Compound & Symmetry & Method & Bulk elastic modulus [GPa] \\
\hline
Bi$_{2}$Pt$_{2}$MgLu & P$\bar{4}$m2, no. 115 & r2SCAN+rVV10 & 99 \\
HfAlCN & P3m1 & r2SCAN meta-GGA & 218 \\
RhLi$_{2}$ & P6/mmm, no. 191 & r2SCAN meta-GGA & 70 \\
Rh$_{2}$Si & Fm$\bar{3}$m, no. 225 & r2SCAN meta-GGA & 226 \\